Simulation summary

Within DFT (PBEsol), Cs2 In3 (I4/mmm) is found to have an incompressibility of 19 GPa.
Within DFT (PBEsol), Al6 Cu3 Ni1 (P3m1) is found to have an incompressibility of 122 GPa.